crystal  theory  VBO (film relative to the substrate) [eV]  CBO (film relative to the substrate) [eV]
Cmc21 Cs2Se3(010) on R-3m CuAlO2(01-12)  r2SCAN+rVV10 with HSE06 band edges  -0.115  -1.97
R-3m RbYS2(10-14) on P3221 SiO2(10-10)  r2SCAN+rVV10 with HSE06 band edges  4.48  -0.163
P$\bar{4}$m2 InGaAs$_{2}$(001) [zincblende (100)]/Fm$\bar{3}$m CrN(100) heterojunction  r2SCAN+rVV10 with HSE06 band edges  0.681  -0.378
P-6m2 InSe(0001) on P-1 Bi4O7(010)  r2SCAN+rVV10 with HSE06 band edges  -0.675  -1.66